Ni3InC in P6_3/mmc, No. 194 by r²SCAN -> formation energy 0.1 eV per atom
Ni4Pd5 in Immm, No. 71 by r²SCAN -> formation energy 0.0 eV per atom
CsThIr3Ge3 in P4/nmm, No. 129 by r2SCAN+rVV10 -> formation energy -0.6 eV per atom
W3CoB3 in Cmcm by revTPSS -> formation energy -0.5 eV per atom
Ti4Ta2PtAu3C4 in R-3m by r²SCAN -> formation energy -0.7 eV per atom
Pt4Si7 in Fd-3m, No. 227 by GGA-PBEsol -> formation energy -0.5 eV per atom
ZrGe7O16 in C2 by HSE -> formation energy -1.9 eV per atom
litidionite (KNaCuSi4O10) by r²SCAN -> formation energy -2.6 eV per atom
Co19Ir5 in P-6m2, No. 187 by r²SCAN -> formation energy 0.0 eV per atom
Zr5In4C4 in P-3m1, No. 164 by r²SCAN -> formation energy -0.7 eV per atom
KBa7Ni9Ru3Zn4GeAs15 in Pmm2 by r²SCAN -> formation energy -0.7 eV per atom
TiHg2 in P63/mmc by r²SCAN -> formation energy 0.0 eV per atom
Cu3HfTa3O12 in R3, No. 146 by r²SCAN -> formation energy -2.4 eV per atom
YIrTe4 in Pnma, No. 62 by r2SCAN+rVV10 -> formation energy -0.8 eV per atom
La3N2F2 in R-3m by r2SCAN+D4 -> formation energy -2.6 eV per atom
MnCu3 in Pm-3m, No. 221 by r²SCAN -> formation energy 0.0 eV per atom
Ti3TaIr2O in Fd-3m by r²SCAN -> formation energy -1.3 eV per atom
Cu2WTe4 in P-42m, No. 111 by r2SCAN+rVV10 -> formation energy 0.0 eV per atom
Nb4MoGe5Sb5 in P4/nmm by r²SCAN -> formation energy -0.3 eV per atom
ZnAl2Te4 in Ama2, No. 40 by HSE -> formation energy -0.6 eV per atom
Cs2PbC14Bi6 in P-6, No. 174 by r2SCAN+rVV10 -> formation energy -0.1 eV per atom
ordered WTe0.5S1.5 in P6_3/mmc, No. 194 by r2SCAN+rVV10 -> formation energy -0.7 eV per atom
CuPtO2 in Pmmm, No. 47 by r²SCAN -> formation energy -0.6 eV per atom
W7PoO24 in P1, No. 1 by r2SCAN+U -> formation energy -2.0 eV per atom
Al2V4O9 in P-3c1, No. 165 by HSE -> formation energy -2.9 eV per atom
LaEuN3 in Cmcm, No. 63 by r²SCAN -> formation energy -1.1 eV per atom
BeWN2 in Pnnm, No. 58 by r²SCAN -> formation energy -0.9 eV per atom
V5Ag in P4/nmm by r²SCAN -> formation energy 0.0 eV per atom
Tl2TeO3 in P-3, No. 147 by r²SCAN -> formation energy -1.0 eV per atom
Ti3Mo3Te2Se5S5 in Cm by r²SCAN -> formation energy -1.0 eV per atom
Sc3InB4Sb2 in P-3m1, No. 164 by r²SCAN -> formation energy -0.6 eV per atom
CsTaMoSe2S2 in Pmm2, No. 25 by r2SCAN+rVV10 -> formation energy -1.2 eV per atom